h-boron nitride (P63/mmc), interstitial Ar atom | r2SCAN+rVV10 | Bader charge of the Ar atom (defect charge 0) -0.04 e
β-trisilicon tetranitride (P63/m), interstitial Ar atom | r2SCAN meta-GGA | Bader charge of the Ar atom (defect charge 0) -0.07 e
rutile (titanium(IV) oxide), interstitial Ar atom | r2SCAN meta-GGA (remark: the guest may have taken a host atom's site) | Bader charge of the Ar atom (defect charge +2) 0.00 e
beta-gallium sesquioxide (C2/m), interstitial Ar atom | r2SCAN meta-GGA (remark: the guest may have taken a host atom's site) | Bader charge of the Ar atom (defect charge +2) -0.01 e
ordered In0.125Al0.875N (Cm), interstitial Ar atom, alloy with an ordered atomic arrangement | r2SCAN meta-GGA | Bader charge of the Ar atom (defect charge +2) -0.01 e | Bader charge of the Ar atom (defect charge +1) -0.15 e | Bader charge of the Ar atom (defect charge 0) -0.22 e
ZB gallium monoarsenide, interstitial Ar atom | r2SCAN meta-GGA | Bader charge of the Ar atom (defect charge 0) -0.17 e
ferroelectric orthorhombic zirconium(IV) oxide, interstitial Ar atom | r2SCAN meta-GGA (remark: the guest may have taken a host atom's site) | Bader charge of the Ar atom (defect charge +3) -0.03 e | Bader charge of the Ar atom (defect charge +2) -0.03 e